BaAuGa2Ge (P4mm) by r2SCAN -> mean Bader basin volume (Ba) 25.6 Å³, mean Bader basin volume (Au) 26.7 Å³, mean Bader basin volume (Ga) 20.0 Å³, mean Bader basin volume (Ge) 21.1 Å³
MnRh2Ga3 (P4/mmm) by r2SCAN -> bulk modulus 151 GPa